Calculated properties

compound & symmetry & case & theory & remark & substitution energy [eV] \\
\hline
Ga$_2$Ge$_3$N$_8$Zn$_3$ & P$\bar{4}$ & As atom occupying a N lattice site (next to 1 Ga, 2 Ge and 1 Zn), on 1 of 16 sublattice sites & r²SCAN+rVV10 & doubtful: it includes the strain energy of another functional's geometry & 3.1 \\
Ba$_4$GeP & P4/mmm & Cl atom occupying a P lattice site, on 1 of 4 sublattice sites & LDA & doubtful: it includes the strain energy of another functional's geometry & 0.0 \\